Simulation summary

Ge2SeTe (R-3m) / vdW-DF-cx / V/N 25 Å³/atom
ordered Sn$_{0.25}$Ge$_{0.75}$ (P$\bar{3}$m1, #164), +1.5% biaxial strain in the (0001) plane / PBEsol / V/N 26 Å³/atom
Pt1 Se2, freestanding sheet / PBEsol / theoretical band gap 1.4 eV
C1 O2 (P6$_2$22, #180), at 12 GPa / PBEsol / electron band mass 0.77 m0
C2 Nb1 Ti1 (P4/mmm, #123), +3% biaxial strain in the (001) plane / PBEsol / a-axis length 3.192 Å / c lattice constant 4.324 Å / theoretical density 6.211 g/cc / avg. NN distance r$_{NN}$ 2.162 Å / shortest C–neighbor distance in the first coordination shell 2.162 Å / distance from C to its farthest first-shell neighbor 2.257 Å
Al1 Ga1 O6 Sc2 (P$\bar{6}$m2, #187) / HSEsol / theoretical band gap 4.9 eV
Mo3 Re1 S8 (Pmm2, #25), -3% biaxial strain in the (010) plane / optB88-vdW / average DOS within approximately ±0.4 eV of the Fermi level 0.218 states/eV per atom
ZrMoS2 (Pmm2) / PBE / V/N 16 Å³/atom